Calculated properties

Formula & System & Method & ¹⁷O A_iso [MHz] & ¹⁷O anisotropic hfi parameter (A∥ − a)/2 [MHz] & Quadrupolar coupling constant χ of oxygen-17 [MHz] & net unpaired spin inside the atomic Voronoi polyhedron [electrons] \\
\hline
alpha-aluminum(III) oxide & palladium incorporated on the aluminum sublattice, charge 0, spin 1/2, about C1 symmetry, nucleus: O with 3 Al at 1.83 to 1.97 Å and 1 Pd at 1.98 Å, 1.98 Å from the atom with the most spin & PBEsol on HSE06 geometries & -12.9 & -3.80 & -4.77 & 0.019 \\